| formula | symmetry | system | functional | remark | substitution energy [eV] |
|---|---|---|---|---|---|
| A15 Ti<sub>3</sub>Sb | - | In<sub>Sb</sub>, site fraction 1/8 | PET-MAD-S 1.6 (machine-learned potential) | - | 1.3 |
| tellurium trioxide | No. 182 | Ta<sub>Te</sub>, site fraction 1/12 | mBEEF | doubtful: it includes the strain energy of another functional's geometry | -5.5 |
| Zn3Mo2O9 | P21/m | Ag substituting for Mo (site 2 of 2), 1 in 4 | PBEsol | - | 13.0 |
| Al<sub>3</sub>ZnSc<sub>3</sub>Ge<sub>2</sub> | No. 157 | Si<sub>Ge</sub>, site fraction 1/6 | PBEsol | - | 0.1 |
| SrGaSi | I41md | Ba substituting for Sr, 1 in 10 | PET-OMat-S (machine-learned potential) | - | 0.2 |
| Hf2Se3Te | Pm | Bi substituting for Se (site 2 of 3), 1 in 12 | r2SCAN+D3(BJ) | - | 2.9 |
| ThFr<sub>2</sub>At<sub>6</sub> | No. 225 | I<sub>At</sub>, site fraction 1/24 | PET-MAD-S 1.6 (machine-learned potential) | - | -0.3 |
| Ga<sub>2</sub>Sr<sub>3</sub>As<sub>4</sub> | No. 15 | Na<sub>Sr</sub> (6-fold site), site fraction 1/12 | PET-MAD-S 1.6+D3(BJ) (machine-learned potential) | - | 1.8 |
| silicon dioxide | No. 12 | C<sub>O</sub> (site 8 of 8), site fraction 1/24 | MACE-MPA-0 (machine-learned potential) | - | 7.9 |
| MoTaSe<sub>2</sub>Te<sub>2</sub> | No. 156 | Sb<sub>Te</sub> (site 1 of 4), site fraction 1/12 | HSE06 | doubtful: it includes the strain energy of another functional's geometry | 1.3 |
| AgCoRuNb | No. 47 | Au<sub>Co</sub>, site fraction 1/8 | r2SCAN+rVV10 | - | -0.1 |
| ordered inverse spinel zinc orthotitanate | - | Cu<sub>Zn</sub> (6-fold site), site fraction 1/8 | r2SCAN+D3(BJ) | doubtful: it includes the strain energy of another functional's geometry | 2.0 |
| ordered In<sub>0.75</sub>Ga<sub>0.25</sub>P | No. 115 | Pb<sub>Ga</sub>, site fraction 1/4 | MACE-MPA-0+D3(BJ) (machine-learned potential) | - | 1.7 |
| ZnSnBi2 | I-42d | Sc substituting for Sn, 1 in 8 | r2SCAN | - | -0.3 |
| L12 FeNi<sub>3</sub> | - | Au<sub>Ni</sub>, site fraction 1/24 | r2SCAN+rVV10 | - | 0.9 |
| Zr3TiRh4 | P4/mmm | Na substituting for Zr (12-fold site), 1 in 12 | HSE06 | - | 1.6 |
| SnIn<sub>2</sub>O<sub>5</sub> | No. 63 | Ge<sub>In</sub>, site fraction 1/8 | r2SCAN | - | 1.5 |
| SnSi<sub>2</sub>As<sub>4</sub> | No. 111 | In<sub>Sn</sub>, site fraction 1/4 | PET-OMat-S+D3(BJ) (machine-learned potential) | - | 0.0 |
| SrMg6Sn2 | P4/mmm | Sb substituting for Sn, 1 in 8 | vdW-DF2 | doubtful: it includes the strain energy of another functional's geometry | -0.4 |
| InAg<sub>5</sub> | No. 160 | Hg<sub>In</sub>, site fraction 1/4 | GAM | doubtful: it includes the strain energy of another functional's geometry | 0.5 |
| Bi2Te3-type In2Te3 | R-3m | Sn substituting for In, 1 in 14 | r2SCAN | doubtful: it includes the strain energy of another functional's geometry | 0.2 |
| Sc<sub>7</sub>Te | No. 63 | Cl<sub>Te</sub>, site fraction 1/4 | PBEsol | doubtful: it relaxed to a cell whose proportions differ from the given one's by over 8% | 0.3 |
| Sr2CuSi2O7 | P-421m | Li substituting for Cu, 1 in 4 | AM05 | doubtful: it includes the strain energy of another functional's geometry | -2.5 |
| Y<sub>2</sub>CaO<sub>4</sub> | No. 63 | Sr<sub>Y</sub>, site fraction 1/8 | HSE06 | - | 5.1 |
| GaTa<sub>3</sub>C | No. 63 | Mo<sub>Ta</sub> (15-fold site), site fraction 1/18 | HSE06 | doubtful: it includes the strain energy of another functional's geometry | 0.9 |
| SnPtS3Se | Cm | Sb substituting for Se (next to 3 Sn), 1 in 6 | LDA | doubtful: it includes the strain energy of another functional's geometry | 1.7 |
| Hg3Zn4Te7 | P1 | In substituting for Zn (site 2 of 4), 1 in 8 | PET-MAD-S 1.6 (machine-learned potential) | - | 0.2 |
| Cu3SbS4 | Pmn21 | F substituting for S (site 3 of 3), 1 in 16 | SevenNet-l3i5 (machine-learned potential) | - | -1.9 |
| AuRuNb<sub>6</sub> | No. 200 | Ag<sub>Au</sub>, site fraction 1/4 | rev-vdW-DF2 | doubtful: it includes the strain energy of another functional's geometry | 1.4 |
| Hf<sub>3</sub>CaN<sub>4</sub> | No. 194 | Cd<sub>Ca</sub>, site fraction 1/6 | r2SCAN | - | 3.4 |
| Al<sub>2</sub>Ta<sub>3</sub>C | No. 213 | Si<sub>C</sub>, site fraction 1/4 | LDA | - | 2.8 |
| L10 manganese aluminum | - | Mg<sub>Mn</sub>, site fraction 1/16 | PET-OMat-S (machine-learned potential) | - | 1.3 |